Computed values

A neutral Zr vacancy (V_Zr) (4-fold site) in Zr4CuN2 [P2_1/m] (28-atom cell) was studied in N12, where its density of states within about 0.4 eV of the Fermi energy equals 0.584 states/eV per atom.
A neutral Hf-on-Ru antisite (Hf_Ru) in HfRu3C [Pm-3m] (40-atom cell) was studied in vdW-DF-cx, where its density of states within about 0.4 eV of the Fermi energy equals 0.389 states/eV per atom.